{"formula": "LaMgBeH7", "sg": "Cm", "xc": "r2SCANh", "calculated direct band gap [eV]": 4.28, "density [g/cm^3]": 2.96}
{"formula": "PrMn2Sb3O12", "sg": "P3", "xc": "r²SCAN", "remark": "4f moments left out; the magnetic order is undecided", "net spin moment [μ_B/atom]": 0.11}
{"formula": "SrMnO3", "sg": "Pnma", "xc": "r2SCAN+U", "net spin moment [μ_B/atom]": 0.00}
{"formula": "CsPaO3", "sg": "Pm-3m", "xc": "HSE06", "calculated direct band gap [eV]": 4.95}